1. low-density amorphous InGaZnO4 (5.24 g/cm³), Ga atom (bonded to 4 O; 3.98 Å from the defect) at an O vacancy (charge +2; the missing O was bonded to 1 In and 2 Zn; nearest metals Zn at 2.2 Å, In at 2.4 Å, Zn at 3.0 Å, Ga at 3.1 Å and Ga at 3.2 Å): DFT-r2SCAN (remark: not checked against measurements; a learned potential made the glass; without the cell's charged background, about 0.2 eV higher per unit of positive charge; with the core hole its sign may differ) Ga 1s binding energy shift without final-state effects, relative to the Ga average in the defect-free film 0.44 eV, Ga 1s binding energy shift in the initial-state approximation, relative to the same atom without the defect 0.28 eV